First-principles data

Compound & Symmetry & System & Functional & Theoretical energy gap [eV] & lab value \\
\hline
CSTa$_2$ & P6$_3$/mmc & - & rVV10 & 0.00 & - \\
Co2Pt2Ni3 & Cm & - & hybrid DFT (HSE06) & 0.00 & - \\
Li2MnSnSe4 & I-4 & +1.5% biaxial strain in the (110) plane & hybrid DFT (HSE06) & 2.48 & unstrained Li2MnSnSe4 (orthorhombic): band gap 2.03 eV \\
La$_2$N$_2$Ni$_2$SiSn & P4mm & - & hybrid DFT (HSE06) & 0.00 & - \\
ordered Mg$_{0.5}$Hg$_{0.5}$S & Cm & +1% biaxial strain in the (001) plane & hybrid DFT (HSE06) & 2.06 & - \\
AgS2TaO7 & Cmcm & -0.8% biaxial strain in the (100) plane & SCAN+rVV10 & 2.47 & - \\
CoTaW$_6$ & P4/mmm & - & v2-sregTM & 0.00 & - \\
F$_2$Hg & Pnma & - & GW (G0W0 from HSE06) & 3.37 & - \\